crystal & system & method & remark & barrier for the forward reaction [eV] & barrier height for the reverse reaction [eV] \\
\hline
Si$_4$O$_5$N$_2$/Si(001) interface & Si dangling bond (backed by three Si, a centre of the Pb family) near the interface, 0.9 Å into the Si from interface 1, total charge 0, reaction: Si• + HF → Si-F + H & r²SCAN & one path at one site in one model; a route with other bond changes is lower; the released atom ends up bonded, not free; not checked against measurements & 0.66 & 1.31 \\